Simulation summary

At the r2SCAN+U level, cerium indium protactinium oxide (CeInPaO₆) (Cmcm) shows a ρ of 8.42 g/cm^3 and an E_compound − E_competing phases of 44 meV per atom.
At the r²SCAN level, ordered Cs₀.₅Li₀.₅F (C2/c) shows a ρ of 4.14 g/cm^3 and an E_compound − E_competing phases of -5 meV per atom.
At the r²SCAN level, sodium magnesium aluminum fluoride (NaMgAlF₆) (Pc) shows a ρ of 3.06 g/cm^3 and an E_coh of 4.98 eV per atom.
According to r2SCAN+U, double perovskite Ba₂NiWO₆ has a ρ of 7.70 g/cm^3 and an E_compound − E_competing phases of -31 meV per atom.
At the r²SCAN level, strontium vanadium oxide (SrV₂O₆) (C2/c) shows a ρ of 2.98 g/cm^3, an E_compound − E_competing phases of 22 meV per atom and an E_coh of 5.93 eV per atom.
At the r2SCAN+rVV10 level, Rb2AgInBr6 (R-3) shows a ρ of 4.48 g/cm^3, an E_compound − E_competing phases of 13 meV per atom and an E_coh of 2.95 eV per atom.
At the r2SCAN+rVV10 level, lithium copper iron telluride (LiCuFe₂Te₄) (I4̄2m) shows a ρ of 5.32 g/cm^3, an E_compound − E_competing phases of 100 meV per atom and an E_coh of 3.42 eV per atom.
According to r²SCAN, SrSeO₄ (Cmcm) has a ρ of 4.03 g/cm^3, an E_compound − E_competing phases of 15 meV per atom and an E_coh of 4.46 eV per atom. When SrSeO4 (monoclinic, P21/c) is measured, the density is 4.23 g/cm³.
At the r²SCAN level, MnPb8O (C2/m) shows a ρ of 10.42 g/cm^3, an E_compound − E_competing phases of 36 meV per atom, an E_coh of 3.21 eV per atom and a DOS at the Fermi level of 0.43 per eV per atom.
At the r2SCAN+U level, manganese iron oxide (MnFeO₃) (R3) shows a ρ of 5.22 g/cm^3 and an E_compound − E_competing phases of 45 meV per atom. As measured, MnFeO3 (bixbyite, Ia-3) has a density of 4.945 g/cm³.
At the r2SCAN+rVV10 level, rubidium scandium niobium oxide (Rb₃ScNb₂O₈) (P3̄m1) shows a ρ of 4.23 g/cm^3, an E_compound − E_competing phases of 22 meV per atom and an E_coh of 5.92 eV per atom.
At the r2SCAN+D4 level, SbPH₃Cl₃ (P2₁/m) shows a ρ of 2.55 g/cm^3 and an E_compound − E_competing phases of 12 meV per atom.